Computed values

* InAlSe3 (space group Cmc21), at 600 K: r2SCAN+rVV10 cutoff frequency for 50% of the phonon heat transport 29 cm^-1, cutoff frequency for 90% of the phonon heat transport 102 cm^-1
* cubic In4AsP3 (space group P-43m, no. 215): r2SCAN and r2SCAN+rVV10 (remark: signs depend on the cell's orientation) lattice contribution to the linear electro-optic coefficient r41 -1.00 pm/V
* K6O2IBr (space group P4/mmm): r2SCAN+rVV10 root-mean-square displacement of K along one axis at 298 K 0.183 Å, root-mean-square displacement of O along one axis at 298 K 0.116 Å, root-mean-square displacement of I along one axis at 298 K 0.147 Å, root-mean-square displacement of Br along one axis at 298 K 0.179 Å
* tetragonal PdAlCr4S8 (space group I-4m2, no. 119): r2SCAN root-mean-square displacement of Pd along one axis at 298 K 0.098 Å, root-mean-square displacement of Al along one axis at 298 K 0.080 Å, root-mean-square displacement of Cr along one axis at 298 K 0.078 Å, root-mean-square displacement of S along one axis at 298 K 0.080 Å